Task: estimate the optB86b-vdW result for cubic HfZrMoZn (space group F-43m).
Answer: calculated band gap 0.00 eV

Q: What does HSE06+D3 give for γ-H$_4$NBr (space group P4/nmm)?
A: The calculated band gap is 5.67 eV.